gallium mononitride (P6_3mc), Ga-site Al at an a+c mixed threading dislocation (TMD), Burgers vector 1/3⟨11-23⟩, line along [0001], glide plane (1-100), lowest core structure found, one defect per 10.4 Å of line by r2SCAN meta-GGA (remark: this method missed its lab check in Si; may not be converged with the cell's size) → dislocation binding energy of the defect with charge 0, positive if attractive 0.12 eV
copper (Fm-3m), substitutional Ar on the Cu site at the 1/2⟨110⟩ edge dislocation, Burgers vector 1/2⟨110⟩, line along ⟨112⟩, glide plane (111), one defect per 8.7 Å of line by r²SCAN on PBEsol geometries (remark: this method missed its lab check) → binding energy to the dislocation (positive = attractive) 0.87 eV
Si (Fd-3m), Mg on Si's site at the Lomer edge dislocation, Burgers vector 1/2⟨110⟩, line along ⟨110⟩, glide plane (001), core structure: 5/7 ring, one defect per 15.4 Å of line by dielectric-dependent r²SCAN hybrid on r²SCAN geometries (remark: the same calculation in r2SCAN missed its lab check; the crystal between the cell's cores is strongly sheared) → dislocation binding energy of the defect with charge -1, positive if attractive 2.00 eV
carborundum (P6_3mc), Na interstitial at the Si-core 90° basal Shockley partial dislocation, 4H polytype, Burgers vector 1/3⟨1-100⟩, line along ⟨11-20⟩, glide plane (0001), core structure: glide set, with the double-period reconstruction, one defect per 12.3 Å of line by HSE06 on r²SCAN geometries (remark: the same calculation in r2SCAN missed its lab check in Si) → dislocation binding energy of the defect with charge +1, positive if attractive 1.88 eV
gallium monoarsenide (F-43m), Mg_Ga at the As core of the 30° Shockley partial dislocation, Burgers vector 1/6⟨112⟩, line along ⟨110⟩, glide plane (111), core structure: glide set, with its core atoms paired along the line, one defect per 16.0 Å of line by dielectric-dependent r²SCAN hybrid on r²SCAN geometries (remark: the same calculation in r2SCAN missed its lab check in Si; includes the potential of a charged line, which depends on the cell) → dislocation binding energy of the defect with charge -1, positive if attractive 0.58 eV
molybdenum (Im-3m), substitutional W on the Mo site at the 1/2⟨111⟩ edge dislocation, Burgers vector 1/2⟨111⟩, line along ⟨112⟩, glide plane (110), one defect per 7.7 Å of line by DFT (PBEsol) (remark: the same calculation in r2SCAN missed its lab check in other metals; only the best place tried, as it's hardly bound or is repelled) → binding energy to the dislocation (positive = attractive) 0.00 eV
germanium (Fd-3m), Cu interstitial at the perfect screw dislocation, Burgers vector 1/2⟨110⟩, line along ⟨110⟩, core structure: glide set, reconstructed with a double period, one defect per 16.1 Å of line by r2SCAN meta-GGA (remark: this method missed its lab check in Si; the clean core has a lower form, which was corrected for) → defect–dislocation interaction energy, attraction counted as positive, Fermi energy 0.05 eV above the valence band edge 0.60 eV, defect–dislocation interaction energy, attraction counted as positive, Fermi energy 0.15 eV above the valence band edge 0.60 eV